Simulation summary

1. the reaction N(CH3)3* → CH3N(CH2)CH3* + H* on Al-terminated Al3Ta(110): r2SCAN+rVV10//rev-vdW-DF2 (remark: not checked against measurements) ΔE of reaction with adsorbates at infinite separation 0.39 eV
2. Sn on Mo's site in free-standing monolayer 2H-MoSe2: DFT-HSE06 most positive stable charge state 1 e, lower end of the range of stable charges -2 e